First-principles data

crystal; system; theory; result
zircon-type HfSiO4; gadolinium at the silicon position; DFT-HSE06; "distance between Gd and its nearest neighbor O in the +3 charge state 2.01 Å; off-center displacement of Gd (charge state +3) 1.54 Å; distance between Gd and its nearest neighbor O in the +2 charge state 2.05 Å; off-center displacement of Gd (charge state +2) 1.36 Å; distance between Gd and its nearest neighbor O in the +1 charge state 2.03 Å; off-center displacement of Gd (charge state +1) 0.69 Å"
rhombohedral YOF; gadolinium at the yttrium position; DFT-HSE06; "distance between Gd and its nearest neighbor O in the 0 charge state 2.30 Å; off-center displacement of Gd (charge state 0) 0.01 Å"